Q: What does the study of a defect in HSE06 (on r2SCAN's structures) give for a substitutional Mg impurity at the Li site (Mg_Li) in alpha-Li₂O?
A: The dopant donor level below the CBM (HSE06) is 0.49 eV and the distance of the deepest charge transition level from the closer band edge, calculated with HSE06 is 0.49 eV.

Task: estimate the r2SCAN+rVV10 result for tetragonal Zn₂GeSiAs₄ in I4̄2m, no. 121.
Answer: calculated bandgap 0.05 eV

Task: estimate the r2SCAN+D4 result for monoclinic Y₂Te₃ in C2/m, no. 12.
Answer: bulk modulus K 25 GPa

Q: What does r2SCAN+U, scaled to measurement give for orthorhombic Mg₂GaPN₄ in Pmn2₁, no. 31?
A: The Mn²⁺ emission energy (r2SCAN+U) is 1.91 eV.